Simulation summary

Calculations on tetragonal LaSc$_{5}$Zn$_{4}$ (P4/mmm) with r2SCAN meta-GGA yield a first-neighbor distance r(Sc–Zn) of 2.87 angstrom and a d$_{NN}$(La–La) of 3.35 angstrom. With r2SCAN+rVV10, we obtain for UCl₂F₂ (C2/m) a first-neighbor distance r(U–F) of 2.01 angstrom and a first-neighbor distance r(U–Cl) of 2.74 angstrom. With r2SCAN+rVV10, we obtain for monoclinic Sr$_{3}$As$_{14}$ (P2$_{1}$/c) an electron m* at 9° relative to [10−1] of 0.39 m₀, an electron m* at 27° relative to [101] of 0.87 m₀ and an electron effective mass along b of 1.6 m₀. Calculations on orthorhombic La$_{2}$RhPt (Amm2) with r2SCAN meta-GGA yield a 400–700 nm absorption cross section per volume of a sphere in water in the small-particle limit of 14 μm²/μm³ and a 700–1350 nm absorption cross section per volume of a sphere in water in the small-particle limit of 5.6 μm²/μm³.